First-principles data

We ran HSE06@PBE on the (001) surface of Li9Bi2Sb (Immm) (7.0 Å film) and found that its calculated Eg^dir is 1.028 eV.